Simulation summary

1. amorphous InGaZnO₄ quenched at 3 K/ps, O atom (neighbours Zn at 2.05 Å (which has 5 O), In at 2.10 Å (5 O), Zn at 2.14 Å (6 O), In at 2.45 Å (5 O); 2.91 Å from the defect) at an O vacancy (charge +1; the missing O was bonded to 3 In; nearest metals In at 1.8 Å, In at 2.3 Å, In at 2.4 Å, Ga at 2.9 Å and Ga at 3.5 Å): LAK on r2SCAN geometries (remark: a learned potential made the glass; it may ionize in a larger cell; this form is never the stable one in HSE06) integrated s spin density within the atom's PAW sphere 0.010 electrons, p spin population ρp inside the atom's PAW sphere 0.079 electrons